[DD-PBE0 on HSE06 geometries] α-Al₂O₃, Nᵢ center, charge +2, spin 1/2, about C1 symmetry, nucleus: Al with 6 O at 1.79 to 2.13 Å, 2.91 Å from the atom with the most spin (remark: a lower, rearranged state exists; the isotropic part lacks core polarization): ²⁷Al isotropic hyperfine coupling constant = 12.7 MHz, ²⁷Al dipolar hyperfine coupling b (A∥ = a_iso + 2b) = 1.79 MHz